Computed values

According to r²SCAN+rVV10, KInSe (space group #63) has a density of 4.18 g/cm³, an energy above competing phases of -1 meV/atom and a cohesive energy of 3.07 eV/atom. According to DFT-r2SCAN, Hf5Au4 (space group #139) has a density of 15.75 g/cm³, an energy above competing phases of 61 meV/atom, a cohesive energy of 5.54 eV/atom and a states at Fermi level of 0.63 per eV per atom. At the DFT-r2SCAN level, Sr4Ni3O10 (space group #64) shows a density of 5.48 g/cm³, an energy above competing phases of 26 meV/atom and a cohesive energy of 4.96 eV/atom. When Ca12Al14O33 (I-43d) is measured, the density is 2680 kg/m³ (X-ray). According to DFT-r2SCAN, Ca12Al14O33 (space group #82) has a density of 2.69 g/cm³, an energy above competing phases of 17 meV/atom and a cohesive energy of 6.16 eV/atom. At the DFT-r2SCAN level, Ba2Ca(O2)3 (space group C2/c) shows a density of 4.98 g/cm³, an energy above competing phases of 32 meV/atom and a cohesive energy of 4.66 eV/atom. At the DFT-r2SCAN level, LiAgGa2O4 (space group #164) shows a density of 6.38 g/cm³, an energy above competing phases of 21 meV/atom and a cohesive energy of 4.48 eV/atom. At the r²SCAN+rVV10 level, LaYO2(CN2) (space group #11) shows a density of 4.72 g/cm³, an energy above competing phases of 11 meV/atom and a cohesive energy of 6.89 eV/atom. At the r²SCAN+rVV10 level, ZnCN2 (space group #122) shows a density of 3.42 g/cm³, an energy above competing phases of -121 meV/atom and a cohesive energy of 4.91 eV/atom.